DFT results

## PbIr2S6 [P-31m]
DFT-PBEsol results
elastic tensor component C33: 72.57 GPa
elastic tensor component C44: 22.50 GPa
Poisson's ratio (Voigt–Reuss–Hill average): 0.361
aggregate compressional wave velocity VP: 3.909 km/s
vt (polycrystal): 1.821 km/s
Debye characteristic temperature from elastic data: 224.7 K